Computed values

α-aluminium oxide, substitutional Si impurity at the Al site next to a H interstitial defect (Si_Al–H_i), net magnetization 1 μB (q = +1), 0 μB (q = 0), metastable geometry for q = 0
functional: HISS
remark: one charge is never the lowest (negative U); this method missed its lab check
(+/0) defect level above the top of the valence band: 5.15 eV
donor ionization energy (+/0): 4.29 eV

wurtzite aluminium nitride, O interstitial defect (O_i), net magnetization 0 μB (q = 0), 1 μB (q = -1)
functional: DFT-r2SCAN
remark: one charge is never the lowest (negative U); this method missed its lab check
acceptor ionization energy (0/-): 3.16 eV
(0/-) defect level below the bottom of the conduction band: 1.75 eV

4H-carborundum in P6_3mc, Si-on-C antisite next to a substitutional vanadium impurity at the Si site, lowest formation energy configuration for each q
functional: DFT-r2SCAN
remark: not checked against measurements
acceptor ionization energy (0/-): 1.93 eV
pressure coefficient of ε(0/-1) − E_V: 9 meV/GPa
linear pressure coefficient of E_CBM − ε(0/-1): -7 meV/GPa

ordered Hf0.5Zr0.5O2 in Pc, substitutional Sb impurity at the Hf site (SbHf), net magnetization 1 μB (q = -2), 0 μB (q = -3), metastable geometry for q = -2
functional: DD-r2SCAN
remark: one charge is never the lowest (negative U); the same atoms are lower as another defect
(2-/3-) defect level above the top of the valence band: 4.84 eV
(2-/3-) defect level below the bottom of the conduction band: 1.49 eV

monoclinic hafnium dioxide, substitutional Ca impurity at the Hf site next to a F interstitial defect (Ca_Hf–F_i), net magnetization 0 μB (q = -1), 1 μB (q = -2)
functional: HISS
remark: the same atoms are lower as another defect; it has rearranged away from the named sites; one charge is never the lowest (negative U); this method missed its lab check
(-/2-) defect level above the top of the valence band: 3.26 eV
(-/2-) defect level below the bottom of the conduction band: 3.31 eV